Sc4PtAgAu2 in R-3m by r²SCAN -> 3d orbital population per Sc atom (occupied states) 1.8, barycentre of the filled part of the Sc 3d band referenced to the Fermi energy -2.40 eV, 5d orbital population per Pt atom (occupied states) 9.0, barycentre of the filled part of the Pt 5d band referenced to the Fermi energy -3.72 eV, 4d orbital population per Ag atom (occupied states) 9.8, barycentre of the filled part of the Ag 4d band referenced to the Fermi energy -5.27 eV
La2Pd6B in R-3m by r²SCAN -> 2p orbital population per B atom (occupied states) 2.5, barycentre of the filled part of the B 2p band referenced to the Fermi energy -4.16 eV
Zr2TiNi3PdAs4 in Pm, monoclinic by r²SCAN -> 4d orbital population per Zr atom (occupied states) 3.1, barycentre of the filled part of the Zr 4d band referenced to the Fermi energy -2.96 eV, 3d orbital population per Ti atom (occupied states) 3.0, barycentre of the filled part of the Ti 3d band referenced to the Fermi energy -2.29 eV, 3d orbital population per Ni atom (occupied states) 8.9, barycentre of the filled part of the Ni 3d band referenced to the Fermi energy -2.19 eV
WO3 in P21/c by r²SCAN -> 5d orbital population per W atom (occupied states) 3.0, tungsten 5d band centre (filled states only, valence band top at zero) -4.31 eV, 2p orbital population per O atom (occupied states) 4.8, oxygen 2p band centre (filled states only, valence band top at zero) -2.65 eV
YAu3F12 (yttrium gold fluoride) in R-3c, rhombohedral by r²SCAN -> 4d orbital population per Y atom (occupied states) 0.9, yttrium 4d band centre (filled states only, valence band top at zero) -4.05 eV, 5d orbital population per Au atom (occupied states) 8.6, gold 5d band centre (filled states only, valence band top at zero) -2.75 eV, 2p orbital population per F atom (occupied states) 5.5, fluorine 2p band centre (filled states only, valence band top at zero) -2.84 eV
ScIrSi (scandium iridium silicide) in P-62m, hexagonal by r²SCAN -> 3d orbital population per Sc atom (occupied states) 1.9, barycentre of the filled part of the Sc 3d band referenced to the Fermi energy -2.50 eV, 5d orbital population per Ir atom (occupied states) 8.1, barycentre of the filled part of the Ir 5d band referenced to the Fermi energy -3.33 eV, 3p orbital population per Si atom (occupied states) 3.1, barycentre of the filled part of the Si 3p band referenced to the Fermi energy -3.67 eV
ScCuAuAl intermetallic in F-43m, cubic by r²SCAN -> 3d orbital population per Sc atom (occupied states) 2.0, barycentre of the filled part of the Sc 3d band referenced to the Fermi energy -2.46 eV, 3d orbital population per Cu atom (occupied states) 9.7, barycentre of the filled part of the Cu 3d band referenced to the Fermi energy -3.18 eV, 5d orbital population per Au atom (occupied states) 9.5, barycentre of the filled part of the Au 5d band referenced to the Fermi energy -5.62 eV
Sc4RhZn2Ga intermetallic in R-3m, rhombohedral by r²SCAN -> 4s orbital population per Ga atom (occupied states) 1.3, barycentre of the filled part of the Ga 4s band referenced to the Fermi energy -6.60 eV, 4p orbital population per Ga atom (occupied states) 3.0, barycentre of the filled part of the Ga 4p band referenced to the Fermi energy -2.32 eV
Ag5Zn2Ga2 intermetallic in P-1, triclinic by r²SCAN -> 4p orbital population per Ga atom (occupied states) 2.6, barycentre of the filled part of the Ga 4p band referenced to the Fermi energy -3.78 eV
Eu2MgReO6 in P21/c by r²SCAN -> 2p orbital population per O atom (occupied states) 5.0, barycentre of the filled part of the O 2p band referenced to the Fermi energy -4.72 eV
Ni6GeAs in P4/mmm, tetragonal by r²SCAN -> 3d orbital population per Ni atom (occupied states) 8.9, barycentre of the filled part of the Ni 3d band referenced to the Fermi energy -2.18 eV, 4s orbital population per Ge atom (occupied states) 1.5, barycentre of the filled part of the Ge 4s band referenced to the Fermi energy -10.19 eV, 4p orbital population per Ge atom (occupied states) 3.1, barycentre of the filled part of the Ge 4p band referenced to the Fermi energy -5.19 eV
Sc5Sn intermetallic in Cmmm, orthorhombic by r²SCAN -> 3d orbital population per Sc atom (occupied states) 1.9, barycentre of the filled part of the Sc 3d band referenced to the Fermi energy -1.06 eV, 5s orbital population per Sn atom (occupied states) 1.4, barycentre of the filled part of the Sn 5s band referenced to the Fermi energy -7.89 eV, 5p orbital population per Sn atom (occupied states) 3.5, barycentre of the filled part of the Sn 5p band referenced to the Fermi energy -2.59 eV
CaNi4Ge2 (calcium nickel germanide) in P42/mnm, tetragonal by r²SCAN -> 3d orbital population per Ni atom (occupied states) 8.9, barycentre of the filled part of the Ni 3d band referenced to the Fermi energy -2.01 eV, 4s orbital population per Ge atom (occupied states) 1.5, barycentre of the filled part of the Ge 4s band referenced to the Fermi energy -9.46 eV, 4p orbital population per Ge atom (occupied states) 3.3, barycentre of the filled part of the Ge 4p band referenced to the Fermi energy -3.73 eV
K3CdH5 (potassium cadmium hydride) in I4/mcm, tetragonal by r²SCAN -> 3p orbital population per K atom (occupied states) 6.0, potassium 3p band centre (filled states only, valence band top at zero) -13.18 eV, 4d orbital population per Cd atom (occupied states) 9.9, cadmium 4d band centre (filled states only, valence band top at zero) -7.38 eV, 1s orbital population per H atom (occupied states) 1.6, hydrogen 1s band centre (filled states only, valence band top at zero) -1.38 eV
SrAg2GaS4 (strontium silver gallium sulfide) in I-42m, tetragonal by r²SCAN -> 4d orbital population per Ag atom (occupied states) 9.7, barycentre of the filled part of the Ag 4d band referenced to the Fermi energy -3.96 eV, 4s orbital population per Ga atom (occupied states) 1.0, barycentre of the filled part of the Ga 4s band referenced to the Fermi energy -8.19 eV, 4p orbital population per Ga atom (occupied states) 1.7, 3p orbital population per S atom (occupied states) 4.9
BaIr3Sn2 intermetallic in P6/mmm, hexagonal by r²SCAN -> 5p orbital population per Ba atom (occupied states) 6.0, barycentre of the filled part of the Ba 5p band referenced to the Fermi energy -13.12 eV, 5d orbital population per Ir atom (occupied states) 8.3, barycentre of the filled part of the Ir 5d band referenced to the Fermi energy -2.30 eV, 5s orbital population per Sn atom (occupied states) 1.4, barycentre of the filled part of the Sn 5s band referenced to the Fermi energy -8.35 eV